Simulation summary

Calculations on YSc4 [I4/mmm] with r²SCAN yield an interband ε2 (0.5 eV) of 50, an interband ε2 (0.75 eV) of 35, an interband ε2 (1 eV) of 28, an interband ε2 (1.25 eV) of 25, an interband ε2 (1.5 eV) of 20 and an interband ε2 (2 eV) of 12.

Calculations on orthorhombic La3PdAu3 [Imm2] with r²SCAN yield an interband ε2 (0.5 eV) of 63, an interband ε2 (0.75 eV) of 56, an interband ε2 (1 eV) of 40, an interband ε2 (1.25 eV) of 27, an interband ε2 (1.5 eV) of 18 and an interband ε2 (2 eV) of 9.9.

Calculations on tetragonal Ca2Ag3InGe4 [P-4m2] with r²SCAN yield an interband ε2 (3 eV) of 16 and an interband ε2 (5 eV) of 5.5.

With r²SCAN, we obtain for cubic Pd3Bi2S2 [I2_13] an interband ε2 (3 eV) of 14 and an interband ε2 (5 eV) of 5.4.

Calculations on Sc2ZrN3 [Immm] with r²SCAN yield an interband ε2 (0.5 eV) of 1.2, an interband ε2 (0.75 eV) of 0.93, an interband ε2 (1 eV) of 0.99, an interband ε2 (1.25 eV) of 0.69, an interband ε2 (1.5 eV) of 0.47 and an interband ε2 (2 eV) of 0.21.

With r²SCAN, we obtain for hexagonal Zr5Si3Bi [P6_3/mcm] an interband ε2 (0.5 eV) of 47, an interband ε2 (0.75 eV) of 40, an interband ε2 (1 eV) of 35, an interband ε2 (1.25 eV) of 28, an interband ε2 (1.5 eV) of 28 and an interband ε2 (2 eV) of 21.

With r²SCAN, we obtain for Ca2C2At [C2/c] an interband ε2 (3 eV) of 1.6 and an interband ε2 (5 eV) of 3.6.

Calculations on tetragonal Ba2AgAu3Ga4 [P-4m2] with r²SCAN yield an interband ε2 (3 eV) of 6.2 and an interband ε2 (5 eV) of 6.2.

Calculations on BaLa2Pt9 [R-3m] with r²SCAN yield an interband ε2 (3 eV) of 15 and an interband ε2 (5 eV) of 7.9.

Calculations on cubic MgWRu2 [Fm-3m] with r²SCAN yield an interband ε2 (3 eV) of 41 and an interband ε2 (5 eV) of 10.

With r²SCAN, we obtain for hexagonal Ti4ZnC2Sb [P-6m2] an interband ε2 (3 eV) of 12 and an interband ε2 (5 eV) of 11.

With r2SCAN+rVV10, we obtain for triclinic Ag2AlTeSe4 [P1] an interband ε2 (3 eV) of 10 and an interband ε2 (5 eV) of 6.2.

Calculations on orthorhombic V4Mn3Ni [Pmmm] with r²SCAN yield an interband ε2 (0.5 eV) of 57, an interband ε2 (0.75 eV) of 28, an interband ε2 (1 eV) of 21, an interband ε2 (1.25 eV) of 24, an interband ε2 (1.5 eV) of 24 and an interband ε2 (2 eV) of 19.

Calculations on tetragonal ScZrInGa [P4mm] with r²SCAN yield an interband ε2 (0.5 eV) of 48, an interband ε2 (0.75 eV) of 34, an interband ε2 (1 eV) of 26, an interband ε2 (1.25 eV) of 21, an interband ε2 (1.5 eV) of 18 and an interband ε2 (2 eV) of 19.

With r²SCAN, we obtain for tetragonal La2CuZnAs2O2 [P-4m2] an interband ε2 (0.5 eV) of 16, an interband ε2 (0.75 eV) of 5.9, an interband ε2 (1 eV) of 3.9, an interband ε2 (1.25 eV) of 0.83, an interband ε2 (1.5 eV) of 0.56 and an interband ε2 (2 eV) of 0.76.

Calculations on hexagonal Ti3Co2Sn3 [P-62m] with r²SCAN yield an interband ε2 (0.5 eV) of 56, an interband ε2 (0.75 eV) of 49, an interband ε2 (1 eV) of 40, an interband ε2 (1.25 eV) of 29, an interband ε2 (1.5 eV) of 25 and an interband ε2 (2 eV) of 23.